Calculated properties

| crystal | symmetry | functional | result |
|---|---|---|---|
| HoRhGe | Pnma, #62 | DFT (r2SCAN) | principal component of the electric field gradient at the rhodium site 5.23 ×10²¹ V/m²; η of the EFG at Rh 0.46; principal component of the electric field gradient at the germanium site 3.67 ×10²¹ V/m²; η of the EFG at Ge 0.47; unsigned quadrupole coupling constant (QCC) of Ge 17.4 MHz; highest nuclear quadrupole resonance frequency of germanium 2.85 MHz |
| FePd9Au2 | P4/mmm, #123 | DFT (r2SCAN) | principal component of the electric field gradient at the iron site -1.03 ×10²¹ V/m²; η of the EFG at Fe 0.00 |
| LiCoP3O9 | P212121, #19 | r2SCAN+U | principal component of the electric field gradient at the lithium site 0.104 ×10²¹ V/m²; η of the EFG at Li 0.62; unsigned quadrupole coupling constant (QCC) of Li 0.101 MHz; highest nuclear quadrupole resonance frequency of lithium 0.053 MHz; principal component of the electric field gradient at the cobalt site 9.54 ×10²¹ V/m²; η of the EFG at Co 0.11 |
| V3Mo2Pd | P4/mmm, #123 | DFT (r2SCAN) | principal component of the electric field gradient at the molybdenum site 3.50 ×10²¹ V/m²; η of the EFG at Mo 0.00; unsigned quadrupole coupling constant (QCC) of Mo 1.86 MHz; highest nuclear quadrupole resonance frequency of molybdenum 0.559 MHz; principal component of the electric field gradient at the palladium site -4.20 ×10²¹ V/m²; η of the EFG at Pd 0.00 |